First-principles data

[r2SCAN] CaOTeZn (P6_3mc): shear elastic modulus = 28 GPa, Young modulus = 72 GPa